## MgSc$_{2}$Ni(1 1 0) slab [P4/mmm], 4.5 Å thick
DFT-r2SCAN results
mean density of states in a window of roughly ±0.2 eV centred on E$_{F}$: 0.948 states/eV per atom

## CaRh$_{2}$Ge$_{2}$ [I4/mmm], neutral native Ge interstitial (Ge$_\text{i}$), 25-atom simulation cell
AM05 results
mean density of states in a window of roughly ±0.4 eV centred on E$_{F}$: 0.426 states/eV per atom

## ScTiCu$_{4}$Al$_{2}$(1 1 0) slab [I4$_{1}$/amd], 6.4 Å thick
PBEsol+DMFT results
computed energy band gap: 0.00 eV

## Sc$_{13}$Ag$_{13}$S$_{2}$O$_{24}$ [R$\bar{3}$], mid pair
RS-DDH results
computed largest spacing between adjacent energy levels near the Fermi level: 3.445 eV
computed occupied-unoccupied gap: 3.445 eV

## BeAl$_{2}$SiN$_{4}$ [I$\bar{4}$2m], Ga substituting for Al (Ga$_\text{Al}$), 1 in every 16 substituted
DFT-HSE06 results
remark: doubtful: it includes the strain energy of another functional's geometry
energy of substitution: 1.94 eV

## Ti$_{5}$ZnSb$_{2}$(1 0 1) slab [I4/mcm], 11.4 Å thick
DFT (LDA) results
mean density of states in a window of roughly ±0.2 eV centred on E$_{F}$: 1.135 states/eV per atom

## Hf4CN3 [P4/mmm], (110) surface, 6.8 Å film
DFT-PBEsol results
remark: doubtful
mean density of states in a window of roughly ±0.2 eV centred on E$_{F}$: 0.202 states/eV per atom

## delafossite YCuO$_{2}$ [R$\bar{3}$m], Rh substituting for Cu (Rh$_\text{Cu}$), Rh doping level: 25%
GAM results
net spin magnetic moment per cell: 2 μ_B

## V$_{12}$Ga$_{3}$Sn [Pmmm]
MS-B86bl results
mean density of states in a window of roughly ±0.4 eV centred on E$_{F}$: 1.297 states/eV per atom

## Ca$_{5}$MgS$_{6}$ [C2/m]
MACE-MPA-0 (machine-learned potential) results
remark: without LO-TO splitting
highest Γ-point phonon frequency: 268 1/cm

## SrMg$_{2}$As$_{2}$(10$\bar{1}$1) slab [P$\bar{3}$m1], 16.9 Å thick
HISS results
computed energy band gap: 2.32 eV

## Hf$_{2}$TiTaS$_{2}$Te$_{5}$Se [Pm]
DFT (LDA) results
remark: doubtful: it includes the strain energy of another functional's geometry
ΔH$_{f}$: -0.90 eV atom⁻¹

## Cd3SeTe2 [Cc], As substituting for Se, 1 in 6
DFT-HSE06 results
computed largest spacing between adjacent energy levels near the Fermi level: 1.246 eV
computed occupied-unoccupied gap: 0.000 eV

## Cs$_{2}$IrOCl$_{5}$ [Cmcm]
DFT-HSE06 results
computed energy band gap: 2.76 eV

## Sc4Ru2ZnGa [R-3m]
DFT-PBEsol results
mean density of states in a window of roughly ±0.4 eV centred on E$_{F}$: 0.560 states/eV per atom

## HgZn$_{2}$S$_{3}$, (11$\bar{2}$0)-cut slab, thickness: approx. 8 Å, indexing: ordered cell
HSEsol results
electron affinity: 3.91 eV